First-principles data

Calculations on the (F_O + Y_Hf) complex in HZO in Pc, monoclinic (polar orthorhombic phase, Hf and Zr in alternate (001) planes, charge 0, on the O site with 2 Hf at 2.04 to 2.13 Å and 1 Zr at 2.17 Å, atom: Hf with 6 O at 2.03 to 2.22 Å and 1 F at 2.22 Å, 2.2 Å from the defect) with r2SCAN ΔSCF (remark: such values missed their lab check, which had only other elements; the frozen core may make Hf's shifts 10 to 20% too large) yield a Hf 4f core-level binding energy shift from the defect-free crystal of 0.20 eV, a Hf 4f initial-state CLS vs. defect-free bulk of 0.18 eV and a final-state term of the Hf 4f CLS (referenced to the defect-free bulk) of 0.02 eV.
Calculations on the point defect Tc_Ti in tetragonal STO in I4/mcm, tetragonal (q = 0, S = 3/2, approximately C1 symmetry) with PBEsol on HSE06 geometries (remark: some of the distortion may be the host's own) yield an integrated spin density summed over all O sites of 0.77 electrons, an integrated spin density summed over all Sr sites of 0.03 electrons, an integrated spin density summed over all Tc sites of 1.83 electrons and an integrated spin density summed over all Ti sites of 0.37 electrons.